Simulation summary

Task: estimate the r²SCAN result for the (112) MoZrSc2O8 surface (Cmmm) (top layer O, then 3 O, from the bulk band edges).
Answer: electron affinity χ 5.3 eV

Task: estimate the r2SCAN+rVV10 with HSE06 band edges result for Al(Mg) in ZnMgSe2 (P3m1).
Answer: trap level Et − Ev (0/+) 2.74 eV and donor ionization energy (0/+) 0.03 eV

Q: What does r²SCAN give for the (100) surface of BaAu2(SO4)4 (C2/m) (ending in 2 O over S2O2, from the bulk band edges)?
A: The electron affinity χ is 6.5 eV.

Q: What does r2SCAN with HSE06 band edges give for Tm on Zn's site in chalcopyrite ZnSiP2 (I-42d) (remark: 4f levels left out)?
A: The trap level Et − Ev (0/+) is 1.89 eV and the donor ionization energy (0/+) is 0.10 eV.

Task: estimate the PBE0 result for a C(Al)-Cl(O) pair in alpha-Al2O3 (R-3c) (remark: C_Al–Cl_O(-2) can rearrange into a lower defect; C_Al–Cl_O(-2) has rearranged away from the named sites; C_Al–Cl_O can rearrange into a lower defect; the host may rearrange around C_Al(-3)).
Answer: binding energy Eb (positive = bound) for C(Al)³⁻ + Cl(O)⁺ -> (C(Al)-Cl(O))²⁻ 3.30 eV

Q: What does r²SCAN give for the (101) surface of Fe3Co4Ga (P4/mmm) (ending in FeGa over 2 Co and, on the other side, ending in 2 Co over 2 Fe)?
A: The average surface energy of the two slab faces is 2.86 J/m² and the mean direction-averaged surface stress (tensile positive) is 2.1 N/m.

Q: What does HSE give for a H(i)-H(i) pair in zinc-blende AlAs (F-43m)?
A: The binding energy Eb (positive = bound) for Fermi level at the valence band maximum is -0.09 eV, the binding energy Eb (positive = bound) for Fermi level in the middle of the gap is 1.97 eV, the binding energy Eb (positive = bound) for Fermi level at the conduction band minimum is -0.12 eV and the binding energy Eb (positive = bound) for neutral defects is 3.11 eV.

Task: estimate the r2SCAN with HSE06 band edges result for O(N) in AlGa2N3 (Imm2) (4d site at (0, 0.16, 0.76), at the chemical potential limit giving the lowest defect formation energy).
Answer: defect formation energy with EF halfway between the VBM and CBM 0.28 eV